When CuAu-ordered Ga2AsP [P-4m2, No. 115] is calculated with r2SCAN+rVV10, the crystal density is 4.79 g/cm3, the energy above the convex hull of competing phases is 8 meV atom⁻¹ and the cohesive energy (E_coh) is 3.64 eV atom⁻¹. When monoclinic CsRbMgGeTe4 [C2, No. 5] is calculated with r2SCAN+rVV10, the crystal density is 4.33 g/cm3 and the cohesive energy (E_coh) is 3.04 eV atom⁻¹. When Th3Ge2 (P4/mbm) is measured, the density is 10.48 g/cm³ (tetragonal). When Th3Ge2 [P4/mbm] is calculated with DFT-r2SCAN, the crystal density is 10.50 g/cm3, the energy above the convex hull of competing phases is -4 meV atom⁻¹, the cohesive energy (E_coh) is 5.87 eV atom⁻¹ and the density of states at the Fermi level is 0.83 per eV per atom. We ran DFT-r2SCAN on tetragonal Ba2BiHgO6 [I4/m, No. 87] and found that its crystal density is 8.18 g/cm3, its cohesive energy (E_coh) is 4.05 eV atom⁻¹ and its density of states at the Fermi level is 0.317 per eV per atom. We ran DFT-r2SCAN on trigonal Ca6CBi2 [P-3m1, No. 164] and found that its crystal density is 4.26 g/cm3, its energy above the convex hull of competing phases is 93 meV atom⁻¹ and its cohesive energy (E_coh) is 3.32 eV atom⁻¹. We ran DFT-r2SCAN on trigonal Hf4V3C3Cl7F [P3m1, No. 156] and found that its crystal density is 6.10 g/cm3, its energy above the convex hull of competing phases is 86 meV atom⁻¹, its cohesive energy (E_coh) is 5.64 eV atom⁻¹ and its density of states at the Fermi level is 0.13 per eV per atom. When tetragonal Y2BiSbTe2 [P4/nmm, No. 129] is calculated with r2SCAN+rVV10, the crystal density is 7.35 g/cm3, the energy above the convex hull of competing phases is 9 meV atom⁻¹, the cohesive energy (E_coh) is 4.43 eV atom⁻¹ and the density of states at the Fermi level is 0.18 per eV per atom. When monoclinic YSc2Al9H8 [Cm, No. 8] (non-spin-polarized) is calculated with DFT-r2SCAN, the crystal density is 2.65 g/cm3, the cohesive energy (E_coh) is 3.35 eV atom⁻¹ and the density of states at the Fermi level is 0.166 per eV per atom. We ran DFT-r2SCAN on tetragonal Mg4PdPt [I422, No. 97] and found that its crystal density is 5.89 g/cm3, its energy above the convex hull of competing phases is 16 meV atom⁻¹, its cohesive energy (E_coh) is 3.41 eV atom⁻¹ and its density of states at the Fermi level is 0.22 per eV per atom. When orthorhombic LiC6 [Cmmm, No. 65] is calculated with DFT-r2SCAN, the crystal density is 2.27 g/cm3, the energy above the convex hull of competing phases is 49 meV atom⁻¹, the cohesive energy (E_coh) is 6.73 eV atom⁻¹ and the density of states at the Fermi level is 0.14 per eV per atom. We ran DFT-r2SCAN on cubic Na4Cd3V3O12Cl [P-43n, No. 218] and found that its crystal density is 3.13 g/cm3, its energy above the convex hull of competing phases is 73 meV atom⁻¹ and its cohesive energy (E_coh) is 4.59 eV atom⁻¹. When hexagonal Y3InN2 [P63/mmc, No. 194] is calculated with DFT-r2SCAN, the crystal density is 5.98 g/cm3, the energy above the convex hull of competing phases is 49 meV atom⁻¹, the cohesive energy (E_coh) is 5.53 eV atom⁻¹ and the density of states at the Fermi level is 0.32 per eV per atom. Experiment gives Fe2O3 (hexagonal, R-3c) a density of 5.24 g/cm³. When Fe2O3 [C2/c] is calculated with r2SCAN+U, the crystal density is 4.79 g/cm3 and the energy above the convex hull of competing phases is 46 meV atom⁻¹. When monoclinic ErLuO2(O2) [Cm, No. 8] is calculated with DFT-r2SCAN, the crystal density is 9.18 g/cm3 and the energy above the convex hull of competing phases is 15 meV atom⁻¹. We ran r2SCAN+D4 on orthorhombic CdSb2Se2S2 [Pnma, No. 62] and found that its crystal density is 5.36 g/cm3 and its energy above the convex hull of competing phases is 25 meV atom⁻¹. Measurements on RbAuO2 (KCuO2 type, Cmcm) find a density of 6.2 g/cm³ (X-ray diffraction). We ran DFT-r2SCAN on orthorhombic RbAuO2 [Pmmm, No. 47] and found that its crystal density is 7.46 g/cm3, its energy above the convex hull of competing phases is 17 meV atom⁻¹ and its cohesive energy (E_coh) is 3.34 eV atom⁻¹. When Mg3GeSb4(BF4)4F18 [R3] is calculated with r2SCAN+rVV10, the crystal density is 3.71 g/cm3, the energy above the convex hull of competing phases is 30 meV atom⁻¹ and the cohesive energy (E_coh) is 4.64 eV atom⁻¹. In the lab, MgB4 (Pnma) shows a density of 2.495 g/cm³ (pycnometry). When hexagonal MgB4 [P6/mmm, No. 191] is calculated with r2SCAN+rVV10, the crystal density is 2.64 g/cm3, the cohesive energy (E_coh) is 5.27 eV atom⁻¹ and the density of states at the Fermi level is 0.172 per eV per atom. We ran DFT-r2SCAN on triclinic LaSn3NbW3O16 [P1, No. 1] and found that its crystal density is 6.37 g/cm3, its energy above the convex hull of competing phases is 51 meV atom⁻¹ and its cohesive energy (E_coh) is 6.06 eV atom⁻¹. We ran r2SCAN+rVV10 on hexagonal Li2IrF [P63/mmc, No. 194] and found that its crystal density is 9.00 g/cm3, its energy above the convex hull of competing phases is 61 meV atom⁻¹, its cohesive energy (E_coh) is 4.58 eV atom⁻¹ and its density of states at the Fermi level is 0.31 per eV per atom. When trigonal Ta2V4O9 [P3c1, No. 158] is calculated with r2SCAN+U, the crystal density is 7.06 g/cm3 and the energy above the convex hull of competing phases is 20 meV atom⁻¹. When cubic Ag9Zn2Si2 [I-43m, No. 217] is calculated with DFT-r2SCAN, the crystal density is 8.99 g/cm3, the energy above the convex hull of competing phases is 110 meV atom⁻¹, the cohesive energy (E_coh) is 2.84 eV atom⁻¹ and the density of states at the Fermi level is 0.33 per eV per atom. We ran DFT-r2SCAN on orthorhombic TiMoSi4 [Cmmm, No. 65] and found that its crystal density is 5.19 g/cm3, its cohesive energy (E_coh) is 5.23 eV atom⁻¹ and its density of states at the Fermi level is 0.362 per eV per atom. When cubic CaMg2 [Fd-3m, No. 227] is calculated with DFT-r2SCAN, the crystal density is 1.74 g/cm3, the energy above the convex hull of competing phases is -51 meV atom⁻¹, the cohesive energy (E_coh) is 1.97 eV atom⁻¹ and the density of states at the Fermi level is 0.59 per eV per atom.